Simulation summary

compound	space group	theory	cohesive energy missed by the RPA [eV/atom]
orthorhombic calcium azide (Ca(N3)2)	Fddd	derived from diffusion Monte Carlo on cohesion (with LDA's fixed nodes) and from the RPA on formation and cohesion (on r2SCAN's orbitals)	0.12
rhombohedral Al2CS	R-3m	derived from diffusion Monte Carlo on cohesion (with LDA's fixed nodes) and from the RPA on formation and cohesion (on r2SCAN's orbitals)	0.27